Simulation summary

V3Tc3MnRu (R3m), (01-18) surface by r2SCAN+rVV10 → surface formation energy 3.3 J/m^2
orthorhombic B3CoRe2Sc (Cmcm), (0 0 1)-oriented surface by DFT-r2SCAN → surface formation energy 2.8 J/m^2